DFT results

Formula, Space group, Functional, Remark, net magnetization [μB per atom]
triclinic LiTl3O2 (lithium thallium oxide), P-1, r²SCAN, -, 0.00
PaZrCo, Fddd, r²SCAN, -, 0.00
tetragonal gadolinium cuprate (Gd2CuO4), I4/mmm, r²SCAN, -, 0.00
1T-silicon ditelluride, P-3m1, optB86b-vdW, -, 0.00
orthorhombic Lu2Cu2O5 (lutetium copper oxide), Pna21, HSE06, the magnetic order is undecided, 0.00
trigonal PrRhBr (praseodymium rhodium bromide), P-3m1, r2SCAN+rVV10, 4f moments left out, 0.00
tetragonal Pd4Se (palladium selenide), P-421c, r2SCAN+rVV10, -, 0.00
cubic Gd3AlN (gadolinium aluminum nitride), Pm-3m, r²SCAN, -, 4.36
monoclinic KZrS2F, P21/m, r²SCAN, -, 0.00
tetragonal Li4TiS4 (lithium titanium sulfide), I-42m, r²SCAN, -, 0.00
monoclinic diindium tritelluride (In2Te3), Cc, r2SCAN+rVV10, -, 0.00
orthorhombic GdCuO3 (gadolinium copper oxide), Pnma, HSE06, the magnetic order is undecided, 0.00